Formula & Symmetry & Case & observed & Theory & Remark & Energy of formation [eV per atom] \\
\hline
delta-NNb & - & - & NNb (phase not stated): formation enthalpy -237.7 kJ/mol (298 K) & DFT-LDA & doubtful: the pseudopotential, basis or grid may have caused an error & -1.28 \\
magnesium zinc telluride (MgZn3Te4) & P3m1 & - & - & DFT (PBEsol) & doubtful: it includes the strain energy of another functional's geometry & -0.47 \\
half-Heusler TaFeSb & F-43m & - & - & WC & - & -0.33 \\
RuCu3 intermetallic & C2/m & - & - & PET-OMat-S (machine-learned potential) & - & 0.20 \\
HfNbAs4 & Cm & - & - & revPBE & doubtful: it includes the strain energy of another functional's geometry & -0.52 \\
As2Sb2SeTe5 & R3m & - & - & PBE+D3(BJ) & - & -0.09 \\
Al2AsGa2Sb3 & R3m & - & - & MACE-MPA-0 (machine-learned potential) & - & -0.20 \\
chalcopyrite ZnSnAs2 & I-42d & - & formation enthalpy -58.6 kJ/mol, or -0.152 eV/atom & DFT (PBE) & - & -0.19 \\
lead strontium tin oxide (PbSrSn2O6) & I-42m & - & - & r2SCAN meta-GGA & - & -2.03 \\
B2 PtZr & - & - & PtZr (Cmcm): formation enthalpy -190 kJ/mol, or -0.99 eV/atom & DFT (PBEsol) & - & -0.91 \\
manganese molybdenum hydride (MnMoH) & P3m1 & - & - & DFT (PBEsol) & - & 0.01 \\
half-Heusler MnPdSb & F-43m & spins ferromagnetic & - & DFT (PBE) & - & -0.27 \\
ThLa & Pm-3m & - & - & SevenNet-0 (machine-learned potential) & - & 0.14 \\
lutetium scandium aluminum nitride (LuSc3AlN5) & R3m & - & - & MACE-MPA-0 (machine-learned potential) & - & -1.75 \\
aluminum indium nitride (Al3InN4) & Pm-3m & - & - & DFT (PBEsol) & - & -0.76 \\
C3Si5 & Cmm2 & - & - & DFT (PBEsol) & - & 0.44 \\
AsB2N & Amm2 & - & - & DFT-LDA & doubtful: it includes the strain energy of another functional's geometry & -0.03 \\
In5Al3N8 & C2/m & C2/m order with 50% unlike pairs & - & PET-OMat-S (machine-learned potential) & - & -0.17 \\
IrPb intermetallic & Pm-3m & - & - & MS2 & doubtful: it includes the strain energy of another functional's geometry & 0.61 \\
VFe2 intermetallic & P-3m1 & - & - & DFT (PBEsol) & - & 0.08 \\
lanthanum bismuth aluminum oxide (LaBiAl2O6) & P42/mcm & - & - & r2SCAN meta-GGA & - & -2.98 \\
Pb3Sn2S4Se & Cm & - & - & DFT (PBE) & - & -0.49 \\
Ge2Sc2STe4 & Cm & - & - & DFT (PBE) & - & -0.72 \\
B3InN2P2 & P-6m2 & - & - & vdW-DF-cx & doubtful: it includes the strain energy of another functional's geometry & 0.55 \\